Calculated properties

compound  symmetry  system  theory  remark  result
InGa4AlSb6  P2, No. 3  -  GW (G₀W₀@HSE06)  -  calculated largest gap near EF 1.004 eV; calculated energy of the lowest unoccupied state relative to the highest occupied state 1.004 eV
Au8Cu  I4/mmm  (001) surface, 7.9 Å film  GGA-PBEsol  -  workfunction 5.08 eV
NiCu  R-3m, No. 166  (10-11) facet, 6.4 Å thick film  LDA  -  magnetic moment 0.25 Bohr magnetons per atom
BeHg3Zn2Te6  Cm, No. 8  chlorine substitutional on tellurium (next to 1 Hg and 3 Zn), 1 of 18 replaced  HSE  -  calculated largest gap near EF 0.897 eV; calculated energy of the lowest unoccupied state relative to the highest occupied state 0.000 eV
CaMg2Pd9  P4/mmm  Pb substituting for Mg, 1 in 4  GGA-PBEsol  -  N(E) within ~0.4 eV of EF 0.801 states/eV per atom
inverse Heusler Mn2FeGa  F-43m, No. 216  (110) facet, 8.0 Å thick film  GGA-PBEsol  doubtful  workfunction 4.87 eV
ordered Zr0.875Ti0.125N  P4/mmm, No. 123  neutral missing zirconium atom (site 1 of 3), 32-atom host supercell, chemical potentials taken from the elemental phases  r²SCAN+SOC  doubtful: it includes the strain energy of another functional's geometry  defect formation energy 3.14 eV
Na2ScSbSeS3  Pm, No. 6  -  PET-OMat-S+D3(BJ) (machine-learned potential)  -  compression modulus 49 GPa
MoSi2-type Au2Al  I4/mmm  Mn substituting for Al, 1 in 9  r²SCAN  -  N(E) within ~0.4 eV of EF 0.231 states/eV per atom; spin polarization near the Fermi level 3.29 %; total spin magnetic moment of the cell 4.098 μB; highest spin magnetic moment among all atomic sites 3.996 μB
HfNbC  Cm, No. 8  -  HSE  -  formation energy per atom -0.67 eV/atom
Mn5BeTe6  Cm  -  SCAN+rVV10  not the ground state; doubtful: it includes the strain energy of another functional's geometry  E_mix (ref. BeTe and MnTe, both F-43m) 13.52 meV/atom
CsSrSb  P4/nmm, No. 129  -  HSE  -  CBM effective mass 0.23 m₀
Sr2Ag2Ga  C2/c, No. 15  -  r²SCAN+rVV10  -  formation energy per atom -0.32 eV/atom
Tl2ZnSiTe4  I-42m  -  r²SCAN  -  CBM effective mass 0.46 m₀
Ni2Al3  I4/mmm  -  rev-vdW-DF2  -  calculated electronic band gap 0.00 eV
GdCd3  P63/mmc, No. 194  (10-10) facet, 11.4 Å thick film  HSE  -  spin polarization near the Fermi level 4.84 %; highest spin magnetic moment among all atomic sites 7.357 μB